Simulation summary

decomposition of surface-bound Ni(CH2CHCH2) to surface-bound Ni(CH2CHCH) and hydrogen adatom on Ni(111) by harmonic transition-state theory on r²SCAN+rVV10//rev-vdW-DF2 (remark: the same calculation in rev-vdW-DF2 missed its lab check on barriers) → log10 of the forward rate constant in s⁻¹ at 200 °C 8.5, log10 of the forward rate constant in s⁻¹ at 300 °C 9.1, log10 of the forward rate constant in s⁻¹ at 400 °C 9.5, log10(k_rev/s⁻¹) at 300 °C, per site at unit coverages 7.3
the reaction CH2CHCHCH2* → CH2CHCHCH* + H* on Si-terminated hexagonal MoSi2(10-11) by harmonic transition-state theory on rev-vdW-DF2 (remark: this method missed its lab check on barriers) → log10 of the forward rate constant in s⁻¹ at 200 °C 7.7, log10 of the forward rate constant in s⁻¹ at 300 °C 8.4, log10 of the forward rate constant in s⁻¹ at 400 °C 9.0, log10(k_rev/s⁻¹) at 300 °C, per site at unit coverages 6.2, log10 of the fraction of gas-phase collisions with the surface that lead to reaction at 300 °C 0.0
the reaction CHCHO* → CHCO* + H* on Ir(100) by harmonic transition-state theory on rev-vdW-DF2 (remark: this method missed its lab check on barriers; the saddle has no imaginary mode on a rigid slab; the saddle is mainly another motion than the bond's breaking) → log10 of the forward rate constant in s⁻¹ at 200 °C 7.4, log10 of the forward rate constant in s⁻¹ at 300 °C 8.4, log10 of the forward rate constant in s⁻¹ at 400 °C 9.1, log10(k_rev/s⁻¹) at 300 °C, per site at unit coverages 4.4
bond cleavage in NH3* yielding NH2* and H* on the (111) facet of Rh after preadsorption of 1.9 C5H4Et per nm², lateral cell area: 1.57 nm² by harmonic transition-state theory on optB88-vdW//rev-vdW-DF2 (remark: the same calculation in rev-vdW-DF2 missed its lab check on clean surfaces' barriers) → log10 of the forward rate constant in s⁻¹ at 200 °C 3.0, log10 of the forward rate constant in s⁻¹ at 300 °C 4.8, log10 of the forward rate constant in s⁻¹ at 400 °C 6.1, log10(k_rev/s⁻¹) at 300 °C, per site at unit coverages 4.6, decadic logarithm of the reactive sticking coefficient at 300 °C in the absence of blocking by the layer -5.4
bond scission in Mo(NH3)(CO)4* to give Mo(CO)4* and NH3* on a β-Mo2N(001) slab terminated by Mo and N atoms by harmonic transition-state theory on RPBE//rev-vdW-DF2 (remark: only an estimate, as no saddle converged) → log10 of the forward rate constant in s⁻¹ at 200 °C 7.9, log10 of the forward rate constant in s⁻¹ at 300 °C 8.7, log10 of the forward rate constant in s⁻¹ at 400 °C 9.4
elementary step Si2H6(ads) + Cl(ads) → SiH3SiH2(ads) + HCl(ads) on Si-terminated TaSi2(10-12) at a precoverage of 9.2 Cl nm⁻², lateral cell area: 1.53 nm² by harmonic transition-state theory on r²SCAN+rVV10//rev-vdW-DF2 (remark: the same calculation in rev-vdW-DF2 missed its lab check on clean surfaces' barriers; the surface itself rearranges; the layer rearranges into a lower form than its reference; it may split as it lands; the layer rearranges into a higher form than its reference, and a lower one may exist; an adsorbed state may be short-lived; the layer has a lower arrangement that the search missed; the barrier may be too high, as the path starts above the reactants' lowest state; may include a further rebuilding of the surface; the layer is metastable) → log10 of the forward rate constant in s⁻¹ at 200 °C, per site at unit coverages -19.8, log10 of the forward rate constant in s⁻¹ at 300 °C, per site at unit coverages -14.3, log10 of the forward rate constant in s⁻¹ at 400 °C, per site at unit coverages -10.5
Si2H6* → SiH3SiH2* + H* on Si-terminated C54-TiSi2(111) with preadsorbed C6H6 at 1.7 nm⁻², lateral cell area: 1.82 nm² by harmonic transition-state theory on r²SCAN+rVV10//rev-vdW-DF2 (remark: the same calculation in rev-vdW-DF2 missed its lab check on clean surfaces' barriers; an adsorbed state may be short-lived; it may split as it lands) → log10 of the forward rate constant in s⁻¹ at 200 °C 11.4, log10 of the forward rate constant in s⁻¹ at 300 °C 11.6, log10 of the forward rate constant in s⁻¹ at 400 °C 11.8
the reaction CO* → C* + O* on Mo(110) precovered with 6.2 Br per nm², 1.12 nm² cell by harmonic transition-state theory on r²SCAN+rVV10//rev-vdW-DF2 (remark: the same calculation in rev-vdW-DF2 missed its lab check on clean surfaces' barriers; the barrier may be too high, as the path starts above the reactants' lowest state) → log10 of the forward rate constant in s⁻¹ at 200 °C 1.3, log10 of the forward rate constant in s⁻¹ at 300 °C 3.2, log10 of the forward rate constant in s⁻¹ at 400 °C 4.5, log10(k_rev/s⁻¹) at 300 °C, per site at unit coverages -10.7
reaction CNH* → NH* + C* on Al-terminated D023-ZrAl3(110) by harmonic transition-state theory on RPBE//rev-vdW-DF2 → log10 of the forward rate constant in s⁻¹ at 200 °C 8.6, log10 of the forward rate constant in s⁻¹ at 300 °C 9.5, log10 of the forward rate constant in s⁻¹ at 400 °C 10.0, log10(k_rev/s⁻¹) at 300 °C, per site at unit coverages 0.0
decomposition of surface-bound CCHCH2CHCCHCO to surface-bound CCHCH2CHCCHC and oxygen adatom on Pt(111) by harmonic transition-state theory on optB88-vdW//rev-vdW-DF2 (remark: the same calculation in rev-vdW-DF2 missed its lab check on barriers) → log10 of the forward rate constant in s⁻¹ at 200 °C -16.7, log10 of the forward rate constant in s⁻¹ at 300 °C -11.6, log10 of the forward rate constant in s⁻¹ at 400 °C -8.0, log10(k_rev/s⁻¹) at 300 °C, per site at unit coverages -0.2
elementary step CH2CH(ad) → CH2(ad) + CH(ad) on HfSi(210) terminated by Si atoms (axis order b < c < a) by harmonic transition-state theory on optB88-vdW//rev-vdW-DF2 (remark: the same calculation in rev-vdW-DF2 missed its lab check on barriers) → log10 of the forward rate constant in s⁻¹ at 200 °C -3.3, log10 of the forward rate constant in s⁻¹ at 300 °C -0.4, log10 of the forward rate constant in s⁻¹ at 400 °C 1.7, log10(k_rev/s⁻¹) at 300 °C, per site at unit coverages -1.4
splitting of chemisorbed CH3OH into adsorbed CH2OH and a hydrogen adatom on Al-terminated NiAl(100) by harmonic transition-state theory on optB88-vdW//rev-vdW-DF2 (remark: the same calculation in rev-vdW-DF2 missed its lab check on barriers) → log10 of the forward rate constant in s⁻¹ at 200 °C 0.3, log10 of the forward rate constant in s⁻¹ at 300 °C 2.3, log10 of the forward rate constant in s⁻¹ at 400 °C 3.7, log10(k_rev/s⁻¹) at 300 °C, per site at unit coverages -4.2, log10 of the fraction of gas-phase collisions with the surface that lead to reaction at 300 °C -5.0
the reaction SiIOC(CH3)(CHC(CH3)(O))* → SiOC(CH3)(CHC(CH3)(O))* + I* on Sc/Si-terminated ScSi(010) (axes c < a < b) by harmonic transition-state theory on RPBE//rev-vdW-DF2 → log10 of the forward rate constant in s⁻¹ at 200 °C 12.2, log10 of the forward rate constant in s⁻¹ at 300 °C 12.2, log10 of the forward rate constant in s⁻¹ at 400 °C 12.2, log10(k_rev/s⁻¹) at 300 °C, per site at unit coverages 2.7
the reaction CH3NC(CH3)O* + O* → CH3C(O)NCH2* + OH* on Co(0001) by harmonic transition-state theory on optB88-vdW//rev-vdW-DF2 (remark: the same calculation in rev-vdW-DF2 missed its lab check on barriers) → log10 of the forward rate constant in s⁻¹ at 200 °C, per site at unit coverages -0.4, log10 of the forward rate constant in s⁻¹ at 300 °C, per site at unit coverages 1.9, log10 of the forward rate constant in s⁻¹ at 400 °C, per site at unit coverages 3.5, log10(k_rev/s⁻¹) at 300 °C, per site at unit coverages 4.8
elementary step Al(CH3)2Cl2* + RuCl3* → Ru(CH3)Cl3* + Al(CH3)Cl2* on Al/Ru-terminated RuAl(110) by harmonic transition-state theory on r²SCAN+rVV10//rev-vdW-DF2 (remark: the same calculation in rev-vdW-DF2 missed its lab check on barriers; a bond is so stretched that an adsorbate may be little more than its pieces; close to its periodic image, so may depend on the cell's size; only an estimate, as no saddle converged; the slab's lower magnetic state isn't used) → log10 of the forward rate constant in s⁻¹ at 200 °C, per site at unit coverages 11.4, log10 of the forward rate constant in s⁻¹ at 300 °C, per site at unit coverages 11.4, log10 of the forward rate constant in s⁻¹ at 400 °C, per site at unit coverages 11.4
H loss from adsorbed HCHO to give HCO* and H* on Ru(0001) after preadsorption of 1.9 C5H5 per nm², lateral cell area: 1.59 nm² by harmonic transition-state theory on rev-vdW-DF2 (remark: this method missed its lab check on clean surfaces' barriers; may be too fast, as any rise to the separated fragments isn't counted; a reactant or product has no intact minimum) → log10 of the forward rate constant in s⁻¹ at 200 °C 11.8, log10 of the forward rate constant in s⁻¹ at 300 °C 12.0, log10 of the forward rate constant in s⁻¹ at 400 °C 12.1
the reaction Hf(NH)Cl* + H* → Hf(NH)* + HCl* on Hf/N-terminated HfN(100) by harmonic transition-state theory on r²SCAN+rVV10//rev-vdW-DF2 (remark: the same calculation in rev-vdW-DF2 missed its lab check on barriers; freeing the products takes more than this barrier; the path's real top is probably higher; only an estimate, as no saddle converged; a reactant or product has no intact minimum) → log10 of the forward rate constant in s⁻¹ at 200 °C, per site at unit coverages -20.5, log10 of the forward rate constant in s⁻¹ at 300 °C, per site at unit coverages -14.4, log10 of the forward rate constant in s⁻¹ at 400 °C, per site at unit coverages -10.1
CH3NC(CH3)NCH2(ads) → CH3NC(CH3)N(ads) + CH2(ads) on NiSi(010) (Ni–Si termination, axis order b < a < c) by harmonic transition-state theory on rev-vdW-DF2 (remark: this method missed its lab check on barriers) → log10 of the forward rate constant in s⁻¹ at 200 °C 0.0, log10 of the forward rate constant in s⁻¹ at 300 °C 2.5, log10 of the forward rate constant in s⁻¹ at 400 °C 4.3, log10(k_rev/s⁻¹) at 300 °C, per site at unit coverages 0.1, log10 of the fraction of gas-phase collisions with the surface that lead to reaction at 300 °C 0.0
the reaction CoH(PF3)4* → CoH(PF3)3* + PF3* on Co/Si-terminated CoSi(100) precovered with 2.6 PF3 per nm², 1.56 nm² cell by harmonic transition-state theory on optB88-vdW//rev-vdW-DF2 (remark: the same calculation in rev-vdW-DF2 missed its lab check on clean surfaces' barriers; an earlier saddle may be higher; may be too fast, as any rise to the separated fragments isn't counted) → log10 of the forward rate constant in s⁻¹ at 200 °C 12.8, log10 of the forward rate constant in s⁻¹ at 300 °C 12.8, log10 of the forward rate constant in s⁻¹ at 400 °C 12.8
the reaction SiH2Cl2* → SiHCl2* + H* on Si-terminated tetragonal WSi2(112) precovered with 12.9 O per nm², 1.24 nm² cell by harmonic transition-state theory on optB88-vdW//rev-vdW-DF2 (remark: the same calculation in rev-vdW-DF2 missed its lab check on clean surfaces' barriers; the surface itself rearranges; the barrier may be too high, as the path starts above the reactants' lowest state; the layer rearranges into a higher form than its reference, and a lower one may exist; may include a further rebuilding of the surface) → log10 of the forward rate constant in s⁻¹ at 200 °C -9.5, log10 of the forward rate constant in s⁻¹ at 300 °C -5.8, log10 of the forward rate constant in s⁻¹ at 400 °C -3.2, log10(k_rev/s⁻¹) at 300 °C, per site at unit coverages -7.4
the reaction AlCl3* → AlCl2* + Cl* on Al-terminated Al3Ta(110) precovered with 3.6 N(CH3)2 per nm², 1.4 nm² cell by harmonic transition-state theory on rev-vdW-DF2 (remark: this method missed its lab check on clean surfaces' barriers; no saddle, and the path may rise further; may be too fast, as any rise to the separated fragments isn't counted) → log10 of the forward rate constant in s⁻¹ at 200 °C 3.0, log10 of the forward rate constant in s⁻¹ at 300 °C 4.7, log10 of the forward rate constant in s⁻¹ at 400 °C 5.8, decadic logarithm of the reactive sticking coefficient at 300 °C in the absence of blocking by the layer 0.0
reaction Me-amd* → CH3NC(CH3)NCH2* + H* on Al-terminated Ni2Al3(10-11), Me-amd: N,N'-dimethylacetamidinate by harmonic transition-state theory on r²SCAN+rVV10//rev-vdW-DF2 (remark: the same calculation in rev-vdW-DF2 missed its lab check on barriers) → log10 of the forward rate constant in s⁻¹ at 200 °C -0.2, log10 of the forward rate constant in s⁻¹ at 300 °C 1.8, log10 of the forward rate constant in s⁻¹ at 400 °C 3.2, log10(k_rev/s⁻¹) at 300 °C, per site at unit coverages -0.7
CH3CH(CH3)NC(CH3)N* → CH3CH(CH3)NCCH3* + N* on Al/Cu-terminated θ-CuAl2(101) by harmonic transition-state theory on optB88-vdW//rev-vdW-DF2 (remark: the same calculation in rev-vdW-DF2 missed its lab check on barriers; the surface itself rearranges) → log10 of the forward rate constant in s⁻¹ at 200 °C 1.7, log10 of the forward rate constant in s⁻¹ at 300 °C 3.4, log10 of the forward rate constant in s⁻¹ at 400 °C 4.7
reaction AlI* → Al* + I* on Al/Co-terminated CoAl(110) precovered with 6.6 O per nm², lateral cell area: 0.91 nm² by harmonic transition-state theory on RPBE//rev-vdW-DF2 → log10 of the forward rate constant in s⁻¹ at 200 °C 2.0, log10 of the forward rate constant in s⁻¹ at 300 °C 3.8, log10 of the forward rate constant in s⁻¹ at 400 °C 5.1, log10(k_rev/s⁻¹) at 300 °C, per site at unit coverages 9.4
SiCl4* → SiCl3* + Cl* on Ni-precovered, Si-terminated NiSi2(111) (15.6 Ni/nm²), lateral cell area: 1.15 nm² by harmonic transition-state theory on rev-vdW-DF2 (remark: this method missed its lab check on clean surfaces' barriers; DFT didn't follow the whole path) → log10 of the forward rate constant in s⁻¹ at 200 °C 10.0, log10 of the forward rate constant in s⁻¹ at 300 °C 10.5, log10 of the forward rate constant in s⁻¹ at 400 °C 10.9, log10(k_rev/s⁻¹) at 300 °C, per site at unit coverages 1.3, log10 of the fraction of gas-phase collisions with the surface that lead to reaction at 300 °C 0.0
surface dissociation step SiHOCH(CH3)2* + * → SiOCH(CH3)2* + H* on Si/Ti-terminated Ti5Si3(0001) by harmonic transition-state theory on optB88-vdW//rev-vdW-DF2 (remark: the same calculation in rev-vdW-DF2 missed its lab check on barriers; the program warned about an electronic state; the barrier may be too low, as DFT didn't follow the whole path) → log10 of the forward rate constant in s⁻¹ at 200 °C 5.7, log10 of the forward rate constant in s⁻¹ at 300 °C 7.0, log10 of the forward rate constant in s⁻¹ at 400 °C 7.9, log10(k_rev/s⁻¹) at 300 °C, per site at unit coverages 1.7
the reaction Al(C2H5)3* → Al(C2H5)2* + C2H5* on Al-terminated Al3Ti(110) precovered with 2.9 CH3CH(CH3)O per nm², 1.4 nm² cell by harmonic transition-state theory on optB88-vdW//rev-vdW-DF2 (remark: the same calculation in rev-vdW-DF2 missed its lab check on clean surfaces' barriers; an adsorbed state may be short-lived; the layer rearranges into a lower form than its reference; may be too fast, as any rise to the separated fragments isn't counted) → log10 of the forward rate constant in s⁻¹ at 200 °C 6.3, log10 of the forward rate constant in s⁻¹ at 300 °C 7.0, log10 of the forward rate constant in s⁻¹ at 400 °C 7.5
reaction Al(CH3)3* → Al(CH3)2* + CH3* on Al-terminated γ-TiAl(110) precovered with 8.8 Cl per nm², lateral cell area: 1.37 nm² by harmonic transition-state theory on RPBE//rev-vdW-DF2 (remark: the surface itself rearranges; the layer rearranges into a lower form than its reference; an adsorbed state may be short-lived; the layer has a lower arrangement that the search missed; counts from the reactant's rearranged layer; the search may have missed a lower arrangement of the layer; may include a further rebuilding of the surface; the layer is metastable; the reactant is unbound in this method, so this means little) → log10 of the forward rate constant in s⁻¹ at 200 °C 7.6, log10 of the forward rate constant in s⁻¹ at 300 °C 8.5, log10 of the forward rate constant in s⁻¹ at 400 °C 9.1
CCHCHCC(ads) → CHCC(ads) + CHC(ads) on Cu(111) by harmonic transition-state theory on rev-vdW-DF2 (remark: this method missed its lab check on barriers) → log10 of the forward rate constant in s⁻¹ at 200 °C -7.1, log10 of the forward rate constant in s⁻¹ at 300 °C -3.4, log10 of the forward rate constant in s⁻¹ at 400 °C -0.9, log10(k_rev/s⁻¹) at 300 °C, per site at unit coverages 8.0
the reaction CH3CHNCH3* → CH3CNCH3* + H* on Al/Cu-terminated η2-CuAl(001) (axes b < c < a) by harmonic transition-state theory on optB88-vdW//rev-vdW-DF2 (remark: the same calculation in rev-vdW-DF2 missed its lab check on barriers) → log10 of the forward rate constant in s⁻¹ at 200 °C 9.3, log10 of the forward rate constant in s⁻¹ at 300 °C 10.1, log10 of the forward rate constant in s⁻¹ at 400 °C 10.6, log10(k_rev/s⁻¹) at 300 °C, per site at unit coverages 8.9, log10 of the fraction of gas-phase collisions with the surface that lead to reaction at 300 °C 0.0